Computed values

We ran PBEsol ΔSCF on r2SCAN+rVV10 geometries on a surface O atom (bonded to 3 Hf, and to Zr of the adsorbate; 1.5 Å below the adsorbate-free surface's top heavy atom) beside the adsorbed product of the step O-H* + O-Zr(NMe2)3* → (O)2Zr(NMe2)2* + HNMe2 (earlier: Zr(NMe2)4 binds at O-H and loses NMe2 as HNMe2) on hydroxylated monoclinic HfO2(-111) surface (2.3 terminal OH/nm², 2.3 bridging OH/nm²) (surface concentration Γ = 0.76 nm⁻²) (remark: its lab check passed, but had no case like this; the product may have lower forms) and found that its core-level O 1s binding energy (from the vacuum level of the adsorbate-free surface, calibrated to one measured line) is 535.39 eV and its core-level O 1s binding-energy shift (relative to the substrate's own line) is 0.04 eV.
When an O atom (in a molecule with no bond to the surface; bonded to P; accepting 2 H bonds from O) of intact adsorbed BuPO3H2 on hydroxylated α-Al2O3(0001) surface with 15.3 bridging OH groups per nm² (surface concentration Γ = 0.73 nm⁻²) is calculated with PBEsol ΔSCF on r2SCAN+rVV10 geometries (remark: its lab check passed, but had no case like this), the core-level O 1s binding energy (from the vacuum level of the adsorbate-free surface, calibrated to one measured line) is 535.30 eV and the core-level O 1s binding-energy shift (relative to the substrate's own line) is 0.96 eV.